First-principles data

compound  space group  case  method  remark  n_H(295 K) from the magnitude of the mean Hall coefficient [×10²² cm⁻³]  μ_H/λ at 295 K (mean free path λ in nm) [cm²/Vs]
rock-salt silver(I) fluoride  Fm3̄m  r2SCAN structure  r2SCAN + Boltzmann transport with a constant mean free path  this method missed its lab check; its Fermi surface is small, so slight doping could change this greatly; it has a gap, or nearly one, in some functional, so may be no metal; the lattice has imaginary phonons at 295 K in one or more functionals; the bands' parts of the mean Hall coefficient nearly cancel, so unequal scattering could change even its sign  0.0428  2.82
Ni₂P₂Y  I4/mmm  r2SCAN structure  HSE06 + Boltzmann transport with a constant mean free path  the same calculation in r2SCAN missed its lab check  2.25  1.73